DFT results

4-atom Pt cluster on TiN(111) capped by 1 ML NH occupying the N sites of the following layer, unreacted with the surface by GGA-PBEsol (remark: the same calculation in r2SCAN+rVV10 missed its lab check; rests on an intact structure that is metastable against reacting with the surface; an idealized termination) -> energy of the heaped or upright form less the flat-lying form -1.80 eV